{"compound": "trigonal Hf10Ga6C", "space_group": "P-31m", "method": "r2SCAN", "mean Bader charge (Hf) [e]": 1.25, "mean Bader charge (Ga) [e]": -1.70, "mean Bader charge (C) [e]": -2.27}
{"compound": "monoclinic Tb5C2Br9", "space_group": "P21/c", "method": "r²SCAN+rVV10", "mean Bader charge (Tb) [e]": 1.85, "mean Bader charge (C) [e]": -1.46, "mean Bader charge (Br) [e]": -0.70}
{"compound": "trigonal SrNpIrO6", "space_group": "P-31c", "method": "r²SCAN+U", "mean Bader charge (Sr) [e]": 1.70, "mean Bader charge (Np) [e]": 2.75, "mean Bader charge (Ir) [e]": 1.81, "mean Bader charge (O) [e]": -1.04}
{"compound": "tetragonal C10H6CuN4NiS4", "space_group": "P42/mmc", "method": "r²SCAN+rVV10", "mean Bader charge (Cu) [e]": 1.07, "mean Bader charge (Ni) [e]": 0.54, "mean Bader charge (N) [e]": -1.31, "mean Bader charge (H) [e]": 0.15, "mean Bader charge (S) [e]": -0.09}
{"compound": "monoclinic La2RhAgAu", "space_group": "P21/m", "method": "r2SCAN", "mean Bader charge (La) [e]": 1.41, "mean Bader charge (Rh) [e]": -1.18, "mean Bader charge (Ag) [e]": -0.38, "mean Bader charge (Au) [e]": -1.25}
{"compound": "orthorhombic IrZn3", "space_group": "Pmmn", "method": "r2SCAN", "mean Bader charge (Ir) [e]": -1.12, "mean Bader charge (Zn) [e]": 0.37}
{"compound": "tetragonal GdVO4", "space_group": "P4/nbm", "method": "r2SCAN", "mean Bader charge (Gd) [e]": 2.25, "mean Bader charge (V) [e]": 2.30, "mean Bader charge (O) [e]": -1.14}
{"compound": "rhombohedral YCl", "space_group": "R-3m", "method": "r²SCAN+rVV10", "mean Bader charge (Cl) [e]": -0.80}